crystal & system & theory & Bader atomic charge of the W atom taking part in the reaction, at the transition state [e] & Bader atomic charge of the Hf atom taking part in the reaction, at the transition state [e] & Bader atomic charge of the Cl atom taking part in the reaction, at the transition state [e] \\
\hline
bare W(110) & reaction HfCl4 → HfCl3* + Cl* at a full inhibitor layer of 1,3-dimethylimidazol-2-ylidene (bound by IMe → C5H7N2* + ½ H2; 3.4 per nm²), less one molecule per cell,, 1.48 nm² cell & r2SCAN+rVV10 & -0.08 & 1.88 & -0.64 \\